Simulation summary

Formula & Space group & Functional & Remark & Formation energy [eV per atom] & experiment \\
\hline
Lu3AgO6 & P-1 & SevenNet-l3i5 (machine-learned potential) & - & -2.75 & - \\
rhombohedral InLaS2 & R-3m, #166 & HSE06 hybrid DFT & doubtful: it includes the strain energy of another functional's geometry & -1.40 & - \\
cubic ReSi & P213, #198 & HSE06 hybrid DFT & - & -0.36 & formation enthalpy -52.7 kJ/mol, or -0.273 eV/atom (298 K) \\
BaAgSi3 & I4mm & AM05 & - & -0.32 & - \\